Formula, Symmetry, Theory, Result
H2 O10 U3, P-1, r²SCAN, nearest neighbours (O–H) 0.98 Å; nearest neighbours (U–O) 1.79 Å
Ho3 N4 O1 P1, I4/mcm, r²SCAN, nearest neighbours (P–N) 1.64 Å; nearest neighbours (Ho–N) 2.28 Å; nearest neighbours (Ho–O) 2.33 Å
Mg1 N2 Zr1, R-3m, r²SCAN, nearest neighbours (Zr–N) 2.22 Å; nearest neighbours (Mg–N) 2.29 Å
Mg1 Ni1 O6 Si2, C2/c, r²SCAN+U, nearest neighbours (Si–O) 1.59 Å; nearest neighbours (Mg–O) 2.00 Å; nearest neighbours (Ni–O) 2.04 Å